First-principles data

According to PBEsol, intermetallic Nd₃Pt₂In₃ (space group P6̄2m) has an E_f of -0.81 eV per atom.

According to HSE06, intermetallic MgLa₂Zn₃ (space group P4/mmm) (+1.5% shear strain between [110] and [001]) has a D(E) averaged from about 0.2 eV below to about 0.2 eV above EF of 0.721 states/eV per atom.

At the PET-OMat-S (machine-learned potential) level, inverse Heusler Fe2CoSi (space group F-43m) (+1% biaxial strain in the (001) plane) shows an atomic volume of 11.1 A^3/atom.

At the PBEsol level, the zirconium vanadium niobium antimonide ZrVNbSb (space group I4/mmm) shows an incompressibility of 141 GPa.